* (2×1)-reconstructed Si(100) surface with each dimer atom capped by a single Cl, etch step (*Si)2(*SiCl)SnCl + HCl(g) → (*Si)(*SiCl)SnCl2 + *SiH (HCl breaking the Sn-Si back bond; Sn in place of the reacting Si atom), 1.18 nm² surface cell: r²SCAN+rVV10 Sn-Cl distance at the transition state (a bond that the reaction forms) 2.66 Å, Si-H distance at the transition state (a bond that the reaction forms) 1.77 Å, scissile Cl–H bond length in the transition structure 1.56 Å, scissile Sn–Si bond length in the transition structure 2.93 Å, lower limit of the transition-state imaginary vibrational frequency 711 cm^-1